Computed values

r2SCAN predicts that Nd<sub>2</sub>CuTe<sub>4</sub> in P2<sub>1</sub>, monoclinic has an incompressibility of 50 GPa.
r2SCAN gives CaAg<sub>2</sub>Cd<sub>9</sub> in I4<sub>1</sub>/amd, tetragonal a minimum site-exchange energy of two unlike atoms of 0.13 eV.
HSE06 gives Pb<sub>2</sub>Lu<sub>2</sub>O<sub>7</sub> in Fd-3m, cubic a formation enthalpy of -2.06 eV atom⁻¹.
r2SCAN gives Ti<sub>3</sub>Zn<sub>2</sub>In<sub>2</sub> in Cmmm, orthorhombic a Wulff-shape surface energy Σγ_hkl A<sub>hkl</sub>/ΣA_hkl of 1.20 J m⁻², a Wulff area fraction of the main facet family of 31 %, a flatness of the equilibrium crystal shape of 1.379, an elongation of the equilibrium crystal shape of 1.02, a Wulff shape sphericity Ψ of 0.92 and a nanoparticle formation energy (size 5 nm) of -0.018 eV atom⁻¹.
r2SCAN predicts that the (100) facet of Tb<sub>16</sub>GaP<sub>15</sub> in Im-3m, cubic has a surface energy of 0.83 J m⁻².
r2SCAN predicts that ScCoAl in Amm2, orthorhombic has a calculated density of 4.66 g/cm^3, a decomposition energy ΔE<sub>d</sub> (compound minus competing phases) of 37 meV atom⁻¹, a cohesive energy per atom of 4.56 eV atom⁻¹ and a density of states at the Fermi level of 0.58 per eV per atom.
r²SCAN+rVV10 gives the (310) facet of ordered ZnGeSb<sub>0.5</sub>As<sub>1.5</sub> in C2, monoclinic (remark: may be polar) a surface energy of 0.87 J m⁻².
r2SCAN predicts that Sc12Ni6Ge in Im-3 has a calculated density of 4.48 g/cm^3, a decomposition energy ΔE<sub>d</sub> (compound minus competing phases) of 31 meV atom⁻¹, a cohesive energy per atom of 4.63 eV atom⁻¹ and a density of states at the Fermi level of 1.16 per eV per atom.
r²SCAN+D4 gives LiYI4 in P2/m (anion: I) a ΔE<sub>rxn</sub> for hydrolytic decomposition yielding HI of -0.19 eV per H₂O.
HSEsol gives sulvanite-type Cu<sub>3</sub>NbTe<sub>4</sub> a calculated energy band gap of 1.57 eV.
r²SCAN+rVV10 gives the (10-2) facet of CsAgZrTe<sub>3</sub> in P2<sub>1</sub>/m, monoclinic a surface energy of 0.38 J m⁻².
r2SCAN predicts that Sc<sub>10</sub>C<sub>3</sub>Bi<sub>4</sub> in I4/mmm, tetragonal has a mean atomic volume of 20.2 Å³ per atom.